Calculated properties

When an In atom (bonded to 6 O; 2.60 Å from the defect) at interstitial H (charge -1; as a hydroxyl; nearest metals In at 2.5 Å, In at 2.6 Å, In at 2.8 Å, In at 2.9 Å and In at 3.3 Å) in In$_2$O$_3$ in the amorphous state is calculated with r²SCAN (remark: not checked against measurements; a learned potential made the glass; it may ionize in a larger cell; metals trap two of the electrons, and in HSE06 such forms are almost never as stable as charge +1; without the cell's charged background, about 0.2 eV higher per unit of positive charge; with the core hole its sign may differ), the In 1s BE shift (initial state only) vs. mean In BE of the defect-free film is -0.51 eV and the In 1s binding energy shift in the initial-state approximation, relative to the same atom without the defect is -0.14 eV.

We ran r²SCAN on an In atom (bonded to 6 O; 3.95 Å from the defect) at interstitial H (charge -1; as H on metal; nearest metals Zn at 1.8 Å, In at 1.9 Å, In at 2.3 Å, Zn at 2.8 Å and Zn at 3.2 Å) in amorphous indium zinc oxide with an atomic In:Zn ratio of 1:2 (remark: not checked against measurements; a learned potential made the glass; usually not the lowest form at this charge; includes a lasting rearrangement of the glass; without the cell's charged background, about 0.2 eV higher per unit of positive charge; with the core hole its sign may differ) and found that its In 1s BE shift (initial state only) vs. mean In BE of the defect-free film is 0.07 eV and its In 1s binding energy shift in the initial-state approximation, relative to the same atom without the defect is -0.16 eV.

When an In atom (bonded to 5 O and 1 H; to 5 O without the defect; 2.00 Å from the defect) at an O vacancy with one H 4.1 Å away (charge +1; as H on metal; the missing O was bonded to 4 In; the metals nearest to the vacant site are In at 2.2 Å, In at 2.3 Å, In at 2.5 Å, In at 2.7 Å and Zn at 2.9 Å) in amorphous indium zinc oxide with an atomic In:Zn ratio of 5:1 is calculated with r²SCAN (remark: not checked against measurements; a learned potential made the glass; without the cell's charged background, about 0.2 eV higher per unit of positive charge; with the core hole its sign may differ), the In 1s BE shift (initial state only) vs. mean In BE of the defect-free film is 0.08 eV and the In 1s binding energy shift in the initial-state approximation, relative to the same atom without the defect is -0.04 eV.

When an In atom (bonded to 5 O; 2.97 Å from the defect) at interstitial H (charge -1; as H on metal; nearest metals Zn at 1.7 Å, In at 2.1 Å, In at 2.2 Å, In at 3.0 Å and In at 3.0 Å) in amorphous indium zinc oxide with an atomic In:Zn ratio of 2:1 is calculated with r²SCAN (remark: not checked against measurements; a learned potential made the glass; usually not the lowest form at this charge; without the cell's charged background, about 0.2 eV higher per unit of positive charge; with the core hole its sign may differ), the In 1s BE shift (initial state only) vs. mean In BE of the defect-free film is -0.14 eV and the In 1s binding energy shift in the initial-state approximation, relative to the same atom without the defect is 0.02 eV.